Formula & Case & Functional & Remark & Result \\
\hline
NH$_{3}$ adsorbed on hydroxylated wurtzite ZnO(0001) with 5.6 bridging OH per nm² & molecularly adsorbed at 0.92 per nm² & RPA+rSE@PBEsol//r2SCAN+rVV10 & not checked against measurements; the slab has an unscreened polarization field; a bond of the surface opens & adsorbate binding energy E$_{b}$ (more negative = stronger binding) -0.96 eV \\
Zr(NMe2)4 adsorbed on bare Si(100), with buckled dimers (p(2×2)) & molecularly adsorbed at 0.85 per nm² & HSE06-D3//r2SCAN+rVV10 & the same calculation in r2SCAN+rVV10 missed its lab check & adsorbate binding energy E$_{b}$ (more negative = stronger binding) -4.52 eV \\
H$_{2}$ adsorbed on the Ir(111) surface with 2.5 preadsorbed EtCp ligands per nm² & supercell area of 1.61 nm² & optB88-vdW//rev-vdW-DF2 & the same calculation in rev-vdW-DF2 missed its lab check on clean surfaces; it may split as it lands & adsorption energy ΔE$_{ads}$ (exothermic negative) -0.09 eV \\
BH3 adsorbed on Rh(211) & - & r2SCAN+rVV10//rev-vdW-DF2 & the same calculation in rev-vdW-DF2 missed its lab check; the slab's lower magnetic state isn't used & adsorption energy ΔE$_{ads}$ (exothermic negative) -3.06 eV \\
HfCl$_{4}$ on the As-dimer-terminated GaAs(100)-(2×2) surface with one H on each dimer & molecularly adsorbed at 0.78 per nm² & HSE06-D3//r2SCAN+rVV10 & not checked against measurements & adsorbate binding energy E$_{b}$ (more negative = stronger binding) -1.24 eV \\
SiCl$_{4}$ on mixed Cl/NH-terminated β-Si$_{3}$N$_{4}$(0001), 6.0 Cl and 6.0 NH per nm² & molecularly adsorbed at 0.67 per nm² & RPA+rSE@PBEsol//r2SCAN+rVV10 & not checked against measurements & adsorbate binding energy E$_{b}$ (more negative = stronger binding) -0.31 eV \\
Te(iPr)2 adsorbed on hydroxylated α-Al2O3(0001), with 15.3 bridging OH per nm² & molecularly adsorbed at 0.73 per nm² & HSE06-D3//r2SCAN+rVV10 & not checked against measurements & adsorbate binding energy E$_{b}$ (more negative = stronger binding) -0.91 eV \\
atomic F adsorbed on α-cristobalite SiO2(101) with 4.9 NH2 per nm² & coverage of 0.61 nm⁻² & rev-vdW-DF2//r2SCAN+rVV10 & not checked against measurements; the surface is metastable, as it has a lower form; at best metastable, as a reacted form is lower in r2SCAN+rVV10 & adsorbate binding energy E$_{b}$ (more negative = stronger binding) -1.89 eV; binding energy relative to ½ F$_{2}$ (negative = more stable than ½ F$_{2}$) -0.71 eV \\
SiH$_{2}$Cl$_{2}$/NH-terminated TiN(111), NH filling the next N layer & molecularly adsorbed at 1.08 per nm² & vdW-DF2 & not checked against measurements; an idealized termination & adsorbate binding energy E$_{b}$ (more negative = stronger binding) -0.34 eV \\
PF$_{3}$ adsorbed on the Si-precovered (15.4 nm⁻²), Co/Si-terminated (100) surface of CoSi & supercell area of 1.17 nm² & r2SCAN+rVV10//rev-vdW-DF2 & the same calculation in rev-vdW-DF2 missed its lab check on clean surfaces; the slab's lower magnetic state isn't used & adsorption energy ΔE$_{ads}$ (exothermic negative) -0.53 eV; shift in adsorption energy vs. the clean surface (positive if weaker) 1.69 eV \\
MoCl5 adsorbed on Mo(110) precovered with 6.2 O per nm² & 1.12 nm² cell & RPBE//rev-vdW-DF2 & the same calculation in rev-vdW-DF2 missed its lab check on clean surfaces; the layer rearranges into a higher form than its reference, and a lower one may exist; it may split as it lands & adsorption energy ΔE$_{ads}$ (exothermic negative) -3.02 eV \\
OH/m-ZrO$_{2}$($\bar{1}$11) adsorption system, fluorinated surface with 18.0 fluorine atoms/nm² & molecularly adsorbed at 0.75 per nm² & r2SCAN+rVV10 & not checked against measurements; the surface is metastable, as it has a lower form & adsorbate binding energy E$_{b}$ (more negative = stronger binding) -0.83 eV \\
aniline adsorbed on bare amorphous InGaZnO4 & molecularly adsorbed at 0.86 per nm² & RPBE-D3//r2SCAN+rVV10 & not checked against measurements; one small patch, and a learned potential made the glass & adsorbate binding energy E$_{b}$ (more negative = stronger binding) -1.80 eV \\
EtSH adsorbed on amorphous HfO2 with 6.7 F per nm² & coverage 0.84 per nm², intact & RPA+rSE@PBEsol//r2SCAN+rVV10 & not checked against measurements; one small patch, and a learned potential made the glass; the surface is metastable, as it has a lower form & adsorbate binding energy E$_{b}$ (more negative = stronger binding) -1.13 eV \\
CH4 adsorbed on Si-terminated PtSi(011) (axes b < a < c) & - & optB88-vdW//rev-vdW-DF2 & the same calculation in rev-vdW-DF2 missed its lab check & adsorption energy ΔE$_{ads}$ (exothermic negative) -0.19 eV \\
Mo(CO)6 adsorbed on bare rutile TiO2(110) & coverage 0.87 per nm², intact & ωB97M-V//r2SCAN+rVV10 & not checked against measurements; depends on the slab's thickness & adsorbate binding energy E$_{b}$ (more negative = stronger binding) -0.94 eV \\
MoI$_{3}$* on Si-terminated Mo$_{5}$Si$_{3}$(110) & - & r2SCAN+rVV10//rev-vdW-DF2 & the same calculation in rev-vdW-DF2 missed its lab check & adsorption energy ΔE$_{ads}$ (exothermic negative) -5.73 eV; reaction energy of formation from solid molybdenum, gaseous HI and gaseous H$_{2}$ -5.31 eV \\
ring fragment cyclo[CH$_{2}$CH$_{2}$CH$_{2}$CHCH] adsorbed on the Si-terminated CoSi$_{2}$(111) facet & - & optB88-vdW//rev-vdW-DF2 & the same calculation in rev-vdW-DF2 missed its lab check & adsorption energy ΔE$_{ads}$ (exothermic negative) -0.75 eV; formation energy relative to CH$_{4}$(g) and H$_{2}$(g) 4.05 eV \\
adsorbed TiF$_{4}$ on bare Ru(0001) & molecularly adsorbed at 0.99 per nm² & vdW-DF2 & the same calculation in r2SCAN+rVV10 missed its lab check & adsorbate binding energy E$_{b}$ (more negative = stronger binding) -0.59 eV \\
SiH$_{2}$Cl$_{2}$ on bare tetragonal rutile SnO$_{2}$(110) & molecularly adsorbed at 0.78 per nm² & HSE06-D3//r2SCAN+rVV10 & not checked against measurements; depends on the slab's thickness; at best metastable, as a reacted form is lower in r2SCAN+rVV10 & adsorbate binding energy E$_{b}$ (more negative = stronger binding) -1.22 eV \\
N$_{2}$O adsorbed on a bare InP(110) slab & molecularly adsorbed at 0.68 per nm² & rev-vdW-DF2//r2SCAN+rVV10 & the same calculation in r2SCAN+rVV10 missed its lab check; at best metastable, as a reacted form is lower in r2SCAN+rVV10 & adsorbate binding energy E$_{b}$ (more negative = stronger binding) -0.28 eV \\
CO on a single free h-BN sheet & molecularly adsorbed at 0.74 per nm² & ωB97M-V//r2SCAN+rVV10 & not checked against measurements & adsorbate binding energy E$_{b}$ (more negative = stronger binding) -0.13 eV \\
WF6 adsorbed on bare hexagonal La2O3(0001) & coverage 0.83 per nm², intact & RPBE-D3//r2SCAN+rVV10 & not checked against measurements; a bond of the surface opens & adsorbate binding energy E$_{b}$ (more negative = stronger binding) -1.76 eV \\